Simulation summary

formula & space group & case & method & remark & result \\
\hline
orthorhombic Ag$_2$SrGeS$_4$ & I222 & - & PBEsol & without LO-TO splitting & top zone-centre optical mode 384 cm-1 \\
tetragonal IrNb & P4/mmm & uniaxially strained by -1.5% along [100] & LDA & without LO-TO splitting & top zone-centre optical mode 216 cm-1 \\
trigonal Au$_2$HfSc$_2$ & P$\bar{3}$m1 & - & PET-MAD-S 1.6 (machine-learned potential) & - & heat of formation -0.50 eV/atom \\
trigonal VZr$_5$N$_6$ & P$\bar{3}$m1 & - & PET-OMAD-S (machine-learned potential) & not the ground state & elastic constant C$_{44}$ 179.8 GPa; Poisson's ratio (Hill) 0.276; polycrystalline longitudinal sound velocity 7.625 km s⁻¹; v$_t$ (polycrystal) 4.243 km s⁻¹; Debye temperature from elastic wave velocities 628.5 K \\